{"compound": "SiO2 on a 4H-SiC(1-100) substrate", "system": "O vacancy (charge 0; 5.4 Å into the amorphous SiO2 from the interface; nearest its centre are Si at 1.4 Å, Si at 1.4 Å and O at 2.1 Å) in a stack", "method": "PBEsol on HSE06 geometries", "remark": "atoms' shifts narrowly missed their lab check; one small model of the interface", "defect-induced Si 2p BE shift without final-state effects (one atom 1.4 Å from the defect center, lower signed value of the 2 site types there) [eV]": -0.19, "change in Si 2p binding energy on introducing the defect (initial-state model, single atom, higher in value of 2 kinds of site 1.4 Å from the defect centre) [eV]": -0.07, "O 1s ΔBE due to the defect (initial state, single atom, r = 2.1 Å from the defect centre) [eV]": 0.13, "O 1s ΔBE due to the defect (initial state, single atom, r = 2.4 Å from the defect centre) [eV]": 0.05, "initial-state contribution to the defect-induced O 1s binding-energy shift ΔEB, averaged over 2 atoms at a distance of 2.5 Å from the defect center [eV]": -0.02, "O 1s ΔBE due to the defect (initial state, single atom, r = 2.6 Å from the defect centre) [eV]": -0.08}